Within r2SCAN with the RPA's correction, a neutral cadmium monovacancy in PbCd<sub>6</sub>O<sub>8</sub> (#225) is found to have a RPA-corrected cadmium vacancy formation energy of 5.26 eV.